First-principles data

1. Cu4Cd2HfSnS8 (Amm2): TPSS (remark: doubtful: it includes the strain energy of another functional's geometry) energy of mixing from Cu2CdSnS4 and Cu2CdHfS4 in the I-42m structure 0.602 meV/atom